Computed values

Compound & Case & Method & Remark & Built-in potential difference at zero D field (electron SBH, top minus bottom) [V] \\
\hline
polar Pca2_1 HfO$_{2}$(111) slab between the (0001) faces of two ruthenium electrodes shorted together & 6 cation planes thick, hcp Ru strained to fit the film, abrupt single-domain model, polarization counted from cubic fluorite, with 1 O removed for each outermost cation at its top interface & TASK on r2SCAN+rVV10 geometries & not checked against measurements; such voltages were far off in lab checks, mostly with the wrong sign & -0.51 \\
orthorhombic (Pca2_1) Hf$_{0.5}$Zr$_{0.5}$O$_{2}$(001) ferroelectric capacitor with Ti-terminated TiN(111) electrodes at zero bias & 8 cation planes thick, ordered alloy, rock-salt TiN strained to fit the film, abrupt single-domain model, polarization counted from cubic fluorite, with 1/2 O removed and 1/2 N added for each outermost cation at its top interface & TASK on r2SCAN+rVV10 geometries & not checked against measurements; such voltages were far off in lab checks, mostly with the wrong sign & 0.20 \\